At the PBEsol on HSE06 geometries level, the Y_Al-v_N associate in AlN (charge -2, spin 1/2, about Cs symmetry, nucleus: Al with 3 N at 1.93 to 1.99 Å, 2.84 Å from the atom with the most spin, mean of 2 alike) shows a quadrupole coupling eQVzz/h of ²⁷Al of -6.38 MHz and a net spin on the atom (in its Voronoi cell) of 0.158 electrons.
According to PBEsol on HSE06 geometries, the C_Al-Mg_Al associate in corundum (Al2O3) (charge -1, spin 1/2, about C1 symmetry, nucleus: Al with 6 O at 1.83 to 2.08 Å, 3.14 Å from the atom with the most spin) has a quadrupole coupling eQVzz/h of ²⁷Al of 4.34 MHz and a net spin on the atom (in its Voronoi cell) of 0.007 electrons.